1. amorphous HfO$_2$ surface bearing 6.7 OH groups per nm², reaction O-[C5H13O2Si]* + MoO2Cl2 → O-MoOCl2(O[C5H13O2Si])* at a full inhibitor layer of trimethoxy(propyl)silane (bound by Si(nPr)(OMe)3 + H* → SiC5H13O2* + CH4O; 2.5 per nm²), 1.19 nm² surface unit cell, gas-phase pressure of 10 Pa: transition-state theory on HSE06-D3(BJ)//r2SCAN+rVV10 (remark: not checked against measurements; an unconfirmed saddle; one patch of a glass that a learned potential made; with estimated vibrations) log10[k(400 °C)/s⁻¹] for the adsorbed precursor state reacting 3.2
2. amorphous Al$_2$O$_3$ surface bearing 7.2 OH groups per nm², reaction OH* + EtSH → SEt* + H2O (EtSH = ethanethiol), 1.11 nm² surface unit cell, gas-phase pressure of 10 Pa: transition-state theory on HSE06-D3(BJ)//r2SCAN+rVV10 (remark: r2SCAN+rVV10 missed its lab check on sticking probabilities; an unconfirmed saddle; one patch of a glass that a learned potential made; other bonds change too; the slab has a lower form; with estimated vibrations) log10[k(250 °C)/s⁻¹] for the adsorbed precursor state reacting 6.7
3. H/Si(100)-(2×1) at one H per dimer atom, reaction Si-H* + SiH3Cl → Si-SiH2Cl* + H2, 1.18 nm² surface unit cell, gas-phase pressure of 10 Pa: transition-state theory on optB88-vdW//r2SCAN+rVV10 (remark: r2SCAN+rVV10 missed its lab check on sticking probabilities; with estimated vibrations) log10[k(250 °C)/s⁻¹] for the adsorbed precursor state reacting -6.9
4. OH- and NH-terminated β-Si$_3$N$_4$(0001) (6.0 OH/nm², 6.0 NH/nm²), reaction N-H* + Hf(OiPr)4 → N-Hf(OiPr)3* + iPrOH (Hf(OiPr)4 = tetraisopropoxohafnium), 1.50 nm² surface unit cell, gas-phase pressure of 10 Pa: transition-state theory on HSE06-D3(BJ)//r2SCAN+rVV10 (remark: r2SCAN+rVV10 missed its lab check on sticking probabilities; a lower path may exist; the slab has a lower form; with estimated vibrations) log10[k(250 °C)/s⁻¹] for the adsorbed precursor state reacting 2.0
5. bare W(110) slab, reaction Hf(NMe2)4 → Hf(NMe2)3* + NMe2* (Hf(NMe2)4 = tetrakis(dimethylamido)hafnium) at a full inhibitor layer of butylamine (bound by BuNH2 → C4H10N* + ½ H2; 6.1 per nm²), less one molecule per cell,, 1.48 nm² surface unit cell, gas-phase pressure of 10 Pa: transition-state theory on optB88-vdW//r2SCAN+rVV10 (remark: not checked against measurements; from a constrained structure, not a true saddle; with estimated vibrations) log10[k(250 °C)/s⁻¹] for the adsorbed precursor state reacting -56.9
6. amorphous MoO$_3$ with 4.1 × 10¹⁴ OH/cm² (model of Mo native oxide), reaction O-H* + HfCl4 → O-HfCl3* + HCl at a full inhibitor layer of 3-hexyne (bound by hexyne + H* → C6H11*; 2.7 per nm²), 1.46 nm² surface unit cell, gas-phase pressure of 10 Pa: transition-state theory on optB88-vdW//r2SCAN+rVV10 (remark: not checked against measurements; from a constrained structure, not a true saddle; one patch of a glass that a learned potential made; the products lie above the transition state; with estimated vibrations) log10[k(250 °C)/s⁻¹] for the adsorbed precursor state reacting 5.6
7. bare Mo(110), reaction Mo(NtBu)2(NMe2)2 → Mo(NtBu)(NMe2)2* + NtBu* (Mo(NtBu)2(NMe2)2 = bis(tert-butylimido)bis(dimethylamido)molybdenum) at a full inhibitor layer of trimethoxy(propyl)silane (bound by Si(nPr)(OMe)3 → SiC5H13O2* + CH2O* + ½ H2; 2.0 per nm²), less one molecule per cell,, 1.54 nm² cell, gas at 10 Pa: transition-state theory on rev-vdW-DF2//r2SCAN+rVV10 (remark: not checked against measurements; a structure isn't fully relaxed; from a constrained structure, not a true saddle; the inhibitors move aside, over an unknown barrier; the top may be a constrained point on the way into the layer; with estimated vibrations) log10[k(250 °C)/s⁻¹] for the adsorbed precursor state reacting -29.9
8. bare Cu(111), reaction HfCp(NMe2)3 → Hf(NMe2)3* + C5H5* (HfCp(NMe2)3 = (cyclopentadienyl)tris(dimethylamido)hafnium), 0.88 nm² cell, gas at 10 Pa: transition-state theory on rev-vdW-DF2//r2SCAN+rVV10 (remark: this method missed its lab check on sticking probabilities; a lower path may exist; crowded by its periodic images; with estimated vibrations) log10[k(250 °C)/s⁻¹] for the adsorbed precursor state reacting 1.7
9. amorphous SiO2 with 4.1 OH per nm², reaction [C11H19O2]* + HfCp(NMe2)3 → NMe2* + [C11H19O2]Hf(C5H5)(NMe2)2* (HfCp(NMe2)3 = (cyclopentadienyl)tris(dimethylamido)hafnium) at a full inhibitor layer of 2,2,6,6-tetramethyl-3,5-heptanedione (enol) (bound by Hthd + OH* → C11H19O2* + H2O; 1.4 per nm²), less one molecule per cell,, 1.45 nm² cell, gas at 10 Pa: transition-state theory on ωB97M-V//r2SCAN+rVV10 (remark: not checked against measurements; an unconfirmed saddle; one patch of a glass that a learned potential made; the slab has a lower form; with estimated vibrations) log10[k(250 °C)/s⁻¹] for the adsorbed precursor state reacting -16.1
10. amorphous TiO$_2$ surface bearing 4.1 OH groups per nm², reaction O-[C5H13O2Si]* + MoO2Cl2 → O-MoOCl2(O[C5H13O2Si])* at a full inhibitor layer of trimethoxy(propyl)silane (bound by Si(nPr)(OMe)3 + H* → SiC5H13O2* + CH4O; 2.0 per nm²), 1.46 nm² surface unit cell, gas-phase pressure of 10 Pa: transition-state theory on HSE06-D3(BJ)//r2SCAN+rVV10 (remark: not checked against measurements; an unconfirmed saddle; one patch of a glass that a learned potential made; with estimated vibrations) log10[k(400 °C)/s⁻¹] for the adsorbed precursor state reacting -3.4
11. clean TiN(100) surface, reaction Hf(NMe2)4 → C8H23HfN4* + H* (by C-H scission, with the H going to the surface's N; Hf(NMe2)4 = tetrakis(dimethylamido)hafnium), 1.16 nm² surface unit cell, gas-phase pressure of 10 Pa: transition-state theory on rev-vdW-DF2//r2SCAN+rVV10 (remark: this method missed its lab check on sticking probabilities; crowded by its periodic images; with estimated vibrations) log10[k(250 °C)/s⁻¹] for the adsorbed precursor state reacting 1.0
12. bare Ru(0001) slab, reaction AlMe2(OiPr) → AlMe(OiPr)* + Me* (AlMe2(OiPr) = isopropoxodimethylaluminium) at a full inhibitor layer of butanethiol (bound by BuSH → C4H9S* + ½ H2; 5.7 per nm²), 1.57 nm² surface unit cell, gas-phase pressure of 10 Pa: transition-state theory on optB88-vdW//r2SCAN+rVV10 (remark: not checked against measurements; an unconfirmed saddle; the inhibitors move aside, over an unknown barrier; with estimated vibrations) log10[k(250 °C)/s⁻¹] for the adsorbed precursor state reacting -14.1
13. model native oxide of W: a-WO$_3$, 4.1 OH nm⁻², reaction Ru(acac)2(CO)2 → Ru(acac)(CO)2* + acac* (Ru(acac)2(CO)2 = bis(acetylacetonato)dicarbonylruthenium), 1.46 nm² surface unit cell, gas-phase pressure of 10 Pa: transition-state theory on HSE06-D3(BJ)//r2SCAN+rVV10 (remark: r2SCAN+rVV10 missed its lab check on sticking probabilities; one patch of a glass that a learned potential made; with estimated vibrations) log10[k(250 °C)/s⁻¹] for the adsorbed precursor state reacting -8.1
14. bare Pt(111), reaction AcOH → C2H3O2* + H* (by C-H scission; AcOH = acetic acid), 1.07 nm² cell, gas at 10 Pa: transition-state theory on rev-vdW-DF2//r2SCAN+rVV10 (remark: this method missed its lab check on sticking probabilities; its electronic state is in doubt; with estimated vibrations) log10[k(250 °C)/s⁻¹] for the adsorbed precursor state reacting 3.3
15. m-ZrO$_2$($\bar{1}$11) hydroxylated with 4.5 bridging OH nm⁻², reaction [C2H3O2]* + MoO2Cl2 → Cl* + [C2H3O2]MoO2Cl* at a full inhibitor layer of acetic acid (bound by AcOH + OH* → C2H3O2* + H2O; 4.5 per nm²), less one molecule per cell,, 1.33 nm² surface unit cell, gas-phase pressure of 10 Pa: transition-state theory on ωB97M-V//r2SCAN+rVV10 (remark: not checked against measurements; from a constrained structure, not a true saddle; the constraint may raise the top; with estimated vibrations) log10[k(400 °C)/s⁻¹] for the adsorbed precursor state reacting -1.8